DFT results

DFT (PBEsol) gives a neutral Bi_Sr center in Sr4Au3Bi in I4/mmm (32-atom supercell, elemental reference states) (remark: doubtful) a ΔEf of 1.11 eV.
PET-MAD-S 1.6 (machine-learned potential) gives a neutral Va_C center (site 3 of 3) in Ti3Ta2Al2C3 in R3m (40-atom supercell, elemental reference states) a ΔEf of 3.30 eV.
r²SCAN+rVV10 predicts that a Se_Cu center in wurtz-stannite Cu2CdSiS4 (1 in every 8 substituted) has a substitutional energy of 2.49 eV.
r2SCAN meta-GGA predicts that the (001) surface plane of zinc metasilicate (ZnSiO3) in Pnma (thickness t = 9.6 Å) has a surface energy of 1.35 J/m2.
r²SCAN+SOC predicts that TiPt6Ga in P4/mmm has a density of states N(E) averaged over approximately EF ± 0.4 eV of 0.466 states/eV per atom.
HSE06 hybrid DFT predicts that BaZnAl3 in I-4m2 has a calculated bandgap of 0.00 eV.
r2SCAN meta-GGA predicts that a Zn_Cu center in RhCuSe4 in P2/m (1 in every 4 substituted) has a density of states N(E) averaged over approximately EF ± 0.4 eV of 0.278 states/eV per atom.
vdW-DF-cx gives a neutral In interstitial in La14InAl in P4/mmm (32-atom cell) a density of states N(E) averaged over approximately EF ± 0.4 eV of 1.349 states/eV per atom.
r2SCAN meta-GGA predicts that SrZnBiSb in I4/mmm has an a of 4.510 angstrom, a unit-cell parameter c of 22.86 angstrom, a density of 6.909 g/cm³, an average nearest-neighbor distance ⟨dNN⟩ of 3.049 angstrom and a minimum atomic pair distance r_min of 2.773 angstrom.
r2SCAN meta-GGA predicts that a Mn_Bi center in Bi2Ge3O9 in P63/m (1 in every 4 substituted) has a net magnetic moment of the simulation cell (spin only) of 4 μB and a largest atomic spin magnetic moment of 3.308 μB.
HSE06 hybrid DFT predicts that BiIn2GaS6(010) in P21/m (thickness t = 3.8 Å) has a surface energy of 0.12 J/m2.
r2SCAN meta-GGA predicts that RhAgTe4(100) in P2/m (thickness t = 5.1 Å) has a density of states N(E) averaged over approximately EF ± 0.2 eV of 0.767 states/eV per atom.
HSE06 hybrid DFT gives Zr4NbC5 in I4/mmm a density of states N(E) averaged over approximately EF ± 0.4 eV of 0.166 states/eV per atom.
r²SCAN+SOC predicts that a neutral Va_Ti center in MgTi2Pd4Zn in R-3m (32-atom supercell, elemental reference states) has a ΔEf of 1.87 eV.
HSE06 hybrid DFT predicts that a two-dimensional crystal of MnPd2O6 in P-31m (layer number N = 1) (remark: doubtful: it includes the strain energy of another functional's geometry) has a ΔEf of -0.68 eV per atom.
HSE06 hybrid DFT predicts that Y2HfP3 in I4/mmm (remark: doubtful: it includes the strain energy of another functional's geometry) has a ΔEf of -1.67 eV per atom.